Simulation summary

According to the RPA on two polymorphs (on r2SCAN's orbitals), Co2O3 (C2/m) has an energy above the other polymorph in the random phase approximation of 231 meV atom⁻¹.